In4Zn2Se7S (Pm, no. 6) by DFT (LDA) (remark: doubtful: it includes the strain energy of another functional's geometry) -> energy of mixing from ZnIn2S4 and ZnIn2Se4 in the R3m structure 0.502 meV/atom
In4Zn2SeS7 (Pm, no. 6) by DFT (LDA) (remark: doubtful: it includes the strain energy of another functional's geometry) -> energy of mixing from ZnIn2S4 and ZnIn2Se4 in the R3m structure -3.229 meV/atom